Calculations on the point defect Ge_{B} in NaMgBO3 [C2/c] (Ge doping level: 25%) with LAK yield a total spin magnetic moment of the cell of 1 μ_B and a largest local magnetic moment (spin contribution) of 0.271 μ_B. Calculations on the point defect O_{N} (site 1 of 4) in alpha-trisilicon tetranitride [P31c] (site fraction 1/16) with PBE yield a total spin magnetic moment of the cell of 0.999 μ_B and a largest local magnetic moment (spin contribution) of 0.297 μ_B. Calculations on the neutral point defect V_{N} (next to 1 In, 3 Sc and 2 Y) in YSc2InN4 (yttrium scandium indium nitride) [I-4m2] (32-atom host supercell) with PBE (remark: doubtful) yield a total spin magnetic moment of the cell of 0.197 μ_B and a largest local magnetic moment (spin contribution) of 0.021 μ_B. With PBE, we obtain for the neutral point defect V_{In} in HgAlInS2Se2 [C2] (35-atom host supercell) a total spin magnetic moment of the cell of 1 μ_B and a largest local magnetic moment (spin contribution) of 0.259 μ_B. With PBEsol, we obtain for the neutral point defect H_{i} in HfZrTi2O8 (hafnium zirconium titanium oxide) [Pm] (24-atom host supercell) a total spin magnetic moment of the cell of 1 μ_B and a largest local magnetic moment (spin contribution) of 0.268 μ_B. Calculations on the neutral point defect V_{Be} in zinc-blende beryllium monosulfide (54-atom host supercell) with revPBE yield a total spin magnetic moment of the cell of 2 μ_B and a largest local magnetic moment (spin contribution) of 0.230 μ_B. Calculations on the neutral point defect Br_{i} in Sr2H2ClBr [P4mm] (24-atom host supercell) with PBEsol+D3(BJ) yield a total spin magnetic moment of the cell of 1 μ_B and a largest local magnetic moment (spin contribution) of 0.209 μ_B. Calculations on the point defect Si_{P} in Li2PNO2 [Cmc2_1] (site fraction 1/6) with PW91 yield a total spin magnetic moment of the cell of 1 μ_B and a largest local magnetic moment (spin contribution) of 0.224 μ_B. Calculations on the point defect In_{Pd} in Pd3P2S8 (palladium thiophosphate) [P-3m1] (In doping level: 11.1%) with PBE+D3(BJ) yield a total spin magnetic moment of the cell of 0.995 μ_B and a largest local magnetic moment (spin contribution) of 0.234 μ_B. With r2SCAN, we obtain for the neutral point defect V_{Cr} in MgCr2O4 (magnesium chromite) [I4_1/amd] (28-atom host supercell) a total spin magnetic moment of the cell of 2 μ_B and a largest local magnetic moment (spin contribution) of 2.842 μ_B. Calculations on the neutral point defect V_{O} (next to 1 Hf and 2 Ti) in ordered Hf0.5Ti0.5O2 [I-4m2] (30-atom host supercell) with PBEsol+U yield a total spin magnetic moment of the cell of 2 μ_B and a largest local magnetic moment (spin contribution) of 0.419 μ_B. With r2SCAN+D3(BJ), we obtain for the neutral point defect Ga_{Te} (next to 3 Ga) in InGa3Te2Se2 [P3m1] (32-atom host supercell) (remark: doubtful: the moment doesn't fit the electron count, so bands are partly filled on this k-mesh) a total spin magnetic moment of the cell of 0.582 μ_B and a largest local magnetic moment (spin contribution) of 0.073 μ_B. Calculations on a neutral Cr vacancy in MnCr2O4 [I41md] (28-atom cell) with PBEsol (remark: doubtful: the moment doesn't fit the electron count, so bands are partly filled on this k-mesh) yield a total spin magnetic moment of the cell of 1.615 μ_B and a largest local magnetic moment (spin contribution) of 4.118 μ_B. With PBEsol, we obtain for the point defect Mg_{Sc} in ScAlO3 (scandium orthoaluminate) [R3c] (site fraction 1/8) (remark: doubtful) a total spin magnetic moment of the cell of 0.924 μ_B. With PBE, we obtain for the point defect C_{N} (4-fold site) in HgTiN2 (mercury titanium nitride) [P3m1] (site fraction 1/18) (remark: doubtful: the moment doesn't fit the electron count, so bands are partly filled on this k-mesh) a total spin magnetic moment of the cell of 0.745 μ_B and a largest local magnetic moment (spin contribution) of 0.067 μ_B. Calculations on the point defect P_{C} in SiC (carborundum) [I-4m2] (+1% biaxial strain in the (001) plane, 1/16 doping) with LDA (remark: doubtful) yield a total spin magnetic moment of the cell of 0.010 μ_B and a largest local magnetic moment (spin contribution) of 0.000 μ_B. Calculations on the point defect Sn_{P} (next to 3 Al and 1 In) in InAl3P2As2 [Pm] ((001) biaxial strain ε = +2.4% ({0001} in hexagonal indices), substitution fraction 1/8) with r2SCAN (remark: doubtful) yield a total spin magnetic moment of the cell of 1 μ_B. Calculations on a neutral Nb vacancy in BNbO4 [I41/amd] (36-atom cell) with PBE yield a total spin magnetic moment of the cell of 5.001 μ_B and a largest local magnetic moment (spin contribution) of 0.521 μ_B. With PBEsol+D3, we obtain for a neutral Sb vacancy (site 2 of 3) in BiSb3Te6 [Cm] (30-atom cell) (remark: doubtful) a total spin magnetic moment of the cell of 0.002 μ_B and a largest local magnetic moment (spin contribution) of 0.000 μ_B. Calculations on the neutral point defect Cu_{In} in CuInSe2 (copper indium selenide) [P3m1] (36-atom host supercell) with HSE06 yield a total spin magnetic moment of the cell of 0.000 μ_B and a largest local magnetic moment (spin contribution) of 0.072 μ_B. With PBE, we obtain for the point defect Fe_{Ti} in SrTiO3 (strontium titanium trioxide) [R3m] (site fraction 1/7) (remark: doubtful) a total spin magnetic moment of the cell of 4 μ_B and a largest local magnetic moment (spin contribution) of 2.936 μ_B. With PBEsol, we obtain for the point defect Al_{Ge} (site 2 of 3) in ordered Ge1.5Si1.5N4 [Pm] (site fraction 1/6) (remark: doubtful: the moment doesn't fit the electron count, so bands are partly filled on this k-mesh) a total spin magnetic moment of the cell of 0.744 μ_B and a largest local magnetic moment (spin contribution) of 0.152 μ_B. With PBEsol, we obtain for the point defect Ge_{B} in a sheet of BAs (boron monoarsenide) (site fraction 1/16) a total spin magnetic moment of the cell of 1 μ_B and a largest local magnetic moment (spin contribution) of 0.201 μ_B. With optB88-vdW, we obtain for N substituting for O (next to 1 Sb and 1 Ta) in K2TaSbO6 [P4/mmm] (8.33% N) a total spin magnetic moment of the cell of 1 μ_B and a largest local magnetic moment (spin contribution) of 0.463 μ_B. With PBE+D3(BJ), we obtain for the point defect Si_{Ga} in In3GaSe3S [P3m1] (site fraction 1/4) (remark: doubtful) a total spin magnetic moment of the cell of 0.327 μ_B and a largest local magnetic moment (spin contribution) of 0.028 μ_B. With r2SCAN, we obtain for the neutral point defect Y_{i} in LaYNb2O8 (lanthanum yttrium niobium oxide) [C2] (24-atom host supercell) (remark: doubtful) a total spin magnetic moment of the cell of 0.001 μ_B and a largest local magnetic moment (spin contribution) of 0.001 μ_B. Calculations on Cl substituting for Se in MoSSe [P-6m2] (1 in 8) with LDA (remark: doubtful) yield a total spin magnetic moment of the cell of 0.000 μ_B and a largest local magnetic moment (spin contribution) of 0.000 μ_B. With r2SCAN, we obtain for the point defect Sn_{Bi} in a sheet of BiSbTe3 (site fraction 1/4) (remark: doubtful: the moment doesn't fit the electron count, so bands are partly filled on this k-mesh) a total spin magnetic moment of the cell of 0.776 μ_B and a largest local magnetic moment (spin contribution) of 0.106 μ_B. With PBE, we obtain for the neutral point defect As_{Al} in Ga5AlAs6 (gallium aluminum arsenide) [R3] (48-atom host supercell) (remark: doubtful) a total spin magnetic moment of the cell of 0.246 μ_B and a largest local magnetic moment (spin contribution) of 0.020 μ_B. With LDA, we obtain for the point defect N_{O} (site 2 of 3) in beta-anhydrous magnesium sulfate (N doping level: 3.12%) a total spin magnetic moment of the cell of 1 μ_B and a largest local magnetic moment (spin contribution) of 0.625 μ_B. Calculations on a neutral Si vacancy in B20 CoSi [P213] (32-atom cell) with RPBE (remark: doubtful: the moment doesn't fit the electron count, so bands are partly filled on this k-mesh) yield a total spin magnetic moment of the cell of 3.747 μ_B and a largest local magnetic moment (spin contribution) of 0.339 μ_B. With PW91, we obtain for the neutral point defect V_{In} in InGa2N3 (indium gallium nitride) [I-4m2] (30-atom host supercell) a total spin magnetic moment of the cell of 3 μ_B and a largest local magnetic moment (spin contribution) of 0.221 μ_B.